Simulation summary

r²SCAN gives an O atom (bonded to 1 In, 1 Ga and 2 Zn; to 1 Ga and 2 Zn without the defect; 3.95 Å from the defect) at an O vacancy holding one H (charge -1; as H on metal; the missing O was bonded to 3 Ga; nearest metals Ga at 1.9 Å, Ga at 2.4 Å, Ga at 2.5 Å, Ga at 2.7 Å and Zn at 3.4 Å) in a-InGaZnO4 (cooling rate 3 K/ps) (remark: not checked against measurements; a learned potential made the glass; it may ionize in a larger cell; metals trap two of the electrons, and in HSE06 such forms are almost never as stable as charge +1; without the cell's charged background, about 0.2 eV higher per unit of positive charge; with the core hole its sign may differ) an initial-state O 1s binding-energy shift (relative to its element's mean in the defect-free film) of -0.45 eV and an initial-state O 1s binding-energy shift (relative to the same atom without the defect) of -0.18 eV.
r²SCAN predicts that an O atom (bonded to 1 Ga and 3 Zn; 2.79 Å from the defect) at interstitial H (charge -1; as H on metal; nearest metals Ga at 1.6 Å, Ga at 2.1 Å, Zn at 2.9 Å, Ga at 3.2 Å and Ga at 3.2 Å) in amorphous multicomponent oxide with In, Ga and Zn cations in a mole ratio of 2:1:2 (remark: not checked against measurements; a learned potential made the glass; usually not the lowest form at this charge; without the cell's charged background, about 0.2 eV higher per unit of positive charge; with the core hole its sign may differ) has an initial-state O 1s binding-energy shift (relative to its element's mean in the defect-free film) of 0.46 eV and an initial-state O 1s binding-energy shift (relative to the same atom without the defect) of -0.06 eV.
r²SCAN predicts that an O atom (bonded to 1 In, 1 Ga and 1 Zn; 1.50 Å from the defect) at interstitial H (charge -1; as a hydroxyl; nearest metals Zn at 2.5 Å, Ga at 2.5 Å, Zn at 2.5 Å, In at 2.6 Å and In at 2.8 Å) in amorphous In-Ga-Zn oxide (In:Ga:Zn = 3:1:1) (remark: not checked against measurements; a learned potential made the glass; it may ionize in a larger cell; metals trap two of the electrons, and in HSE06 such forms are almost never as stable as charge +1; includes a lasting rearrangement of the glass; without the cell's charged background, about 0.2 eV higher per unit of positive charge; with the core hole its sign may differ) has an initial-state O 1s binding-energy shift (relative to its element's mean in the defect-free film) of -0.20 eV and an initial-state O 1s binding-energy shift (relative to the same atom without the defect) of 0.20 eV.
r²SCAN predicts that an O atom (bonded to 4 In; 2.67 Å from the defect) at an O vacancy holding one H (charge -1; as H on metal; the missing O was bonded to 2 In and 2 Zn; nearest metals Zn at 1.8 Å, Zn at 1.9 Å, In at 2.1 Å, In at 2.5 Å and Zn at 3.6 Å) in amorphous multicomponent oxide with In, Ga and Zn cations in a mole ratio of 4:2:3 (remark: not checked against measurements; a learned potential made the glass; it may ionize in a larger cell; metals trap two of the electrons, and in HSE06 such forms are almost never as stable as charge +1; without the cell's charged background, about 0.2 eV higher per unit of positive charge; with the core hole its sign may differ) has an initial-state O 1s binding-energy shift (relative to its element's mean in the defect-free film) of 0.27 eV and an initial-state O 1s binding-energy shift (relative to the same atom without the defect) of 0.38 eV.
r²SCAN gives an O atom (neighbours Ga at 1.85 Å (which has 4 O), Zn at 1.90 Å (4 O), Zn at 1.92 Å (4 O), In at 2.63 Å (4 O); 3.37 Å from the defect) at an O vacancy holding one H (charge -1; as H on metal; the missing O was bonded to 2 In and 1 Ga; nearest metals In at 1.4 Å, In at 1.8 Å, Ga at 2.3 Å, Zn at 3.4 Å and Zn at 3.4 Å) in amorphous multicomponent oxide with In, Ga and Zn cations in a mole ratio of 1:3:2 (remark: not checked against measurements; a learned potential made the glass; metals trap two of the electrons, and in HSE06 such forms are almost never as stable as charge +1; without the cell's charged background, about 0.2 eV higher per unit of positive charge; with the core hole its sign may differ) an initial-state O 1s binding-energy shift (relative to its element's mean in the defect-free film) of 0.01 eV and an initial-state O 1s binding-energy shift (relative to the same atom without the defect) of -0.46 eV.
r²SCAN gives an O atom (bonded to 3 In and 1 Zn; to 2 In and 1 Zn without the defect; 2.63 Å from the defect) at interstitial H (charge -1; as H on metal; nearest metals Zn at 1.6 Å, Zn at 1.8 Å, In at 2.6 Å, In at 2.8 Å and Zn at 3.2 Å) in a-InZnO (In:Zn = 1:1) (remark: not checked against measurements; a learned potential made the glass; usually not the lowest form at this charge; includes a lasting rearrangement of the glass; without the cell's charged background, about 0.2 eV higher per unit of positive charge; with the core hole its sign may differ) an initial-state O 1s binding-energy shift (relative to its element's mean in the defect-free film) of 0.06 eV and an initial-state O 1s binding-energy shift (relative to the same atom without the defect) of 0.10 eV.
r²SCAN predicts that an O atom (bonded to 2 In, 1 Ga and 1 Zn; 3.78 Å from the defect) at interstitial H (charge -1; as H on metal; nearest metals Zn at 1.8 Å, In at 1.9 Å, Zn at 2.9 Å, Ga at 3.0 Å and Zn at 3.2 Å) in amorphous multicomponent oxide with In, Ga and Zn cations in a mole ratio of 1:1:2 (remark: not checked against measurements; a learned potential made the glass; usually not the lowest form at this charge; without the cell's charged background, about 0.2 eV higher per unit of positive charge; with the core hole its sign may differ) has an initial-state O 1s binding-energy shift (relative to its element's mean in the defect-free film) of -0.76 eV and an initial-state O 1s binding-energy shift (relative to the same atom without the defect) of -0.17 eV.